{"compound": "FeCo2", "space_group": "I4/mmm, tetragonal", "method": "r2SCAN meta-GGA", "net magnetization [μB/atom]": 2.19}
{"compound": "TiNb4O5", "space_group": "P4/mmm, tetragonal", "method": "r2SCAN meta-GGA", "net magnetization [μB/atom]": 0.00}